Calculated properties

Task: estimate the G0W0 with spin-orbit coupling result for La2(CN2)NCl [Cmmm, #65].
Answer: calculated band gap 2.98 eV